Calculated properties

When Li substituting for Au in Nb6RuAu [Pm-3] (1 in 4) is calculated with SevenNet-0 (machine-learned potential), the substitution energy E_sub is 1.77 eV.